We ran r2SCAN+D3(BJ)-ATM on Au2CuAg3In8 [P1] (remark: doubtful: it includes the strain energy of another functional's geometry) and found that its alloy formation enthalpy from the C2/m parent compounds AuAg2In4 and AuCu2In4 is 7.912 meV/atom.